At the r2SCAN+rVV10 level, an α-In2Se3-type monolayer of GaInSeTe2 with Te-Ga-Se-In-Te stacking from the bottom (the polar form is the one with its fourfold metal below, in a form with sixfold metals and the middle anion centred (AbCaB), on the polar form's lattice) (remark: not checked against measurements; the gap closes away from the polar form, so it's sensitive to the k-mesh) shows a ΔE_tot w.r.t. the polar polymorph of 782.62 meV per 5-atom cell.

At the PBEsol level, Al2S2Se monolayer, α-In2Se3 structure, sulfur-aluminum-selenium-aluminum-sulfur from the bottom (in a form with sixfold metals and the middle anion off-centre, on the polar form's lattice) (remark: not checked against measurements) shows a ΔE_tot w.r.t. the polar polymorph of -77.29 meV per 5-atom cell.

According to PBEsol + Landauer transport, the phosphorus impurity at a Σ13 (431)/[-111] symmetric tilt grain boundary in face-centered cubic copper (substituting for Cu, 3.07 solute atoms per nm²) (remark: the same calculation in r2SCAN missed its lab check on pure metals' clean boundaries; may not be converged) has a solute-induced increase in specific grain boundary resistance of 0.297 fΩ m², an area-normalized resistance of 0.437 fΩ m², an electron reflection coefficient R (mean) of 33.6 % and an area-normalized Landauer conductance of 0.7680 ×10¹⁵ S/m².

At the r2SCAN level, Pd_Ga in CuAu-type InGaAs2 (an ordered alloy, in its lowest form at each charge) (remark: the spin is unsure; not checked against measurements) shows a lowest eigenvalue of the elastic dipole tensor in charge state -1, with the Fermi level at the VBM (positive for lattice expansion) of -5.7 eV, a middle principal elastic dipole moment at charge -1, Fermi level at VBM (sign convention: positive expands the crystal) of 1.3 eV and an elastic dipole tensor, max. principal value (q = -1, EF at VBM, > 0 for expansion) of 1.3 eV.